Crystal & System & Method & Remark & +1/-1 CTL relative to the In$_{0.5}$Ga$_{0.5}$As VBM [eV] \\
\hline
interstitial H near the interface of Al2O3 on cation-terminated In0.5Ga0.5As(001) & 4.3 Å into the In0.5Ga0.5As from interface 1, the upper cation-terminated (001) face of In0.5Ga0.5As against Al2O3, bonded to 1 As at charge +1, bonded to 1 Ga at charge -1 & TASK & one site in one model; its depth differs with its charge; the same calculation in HSE06 missed its lab check & 0.61 \\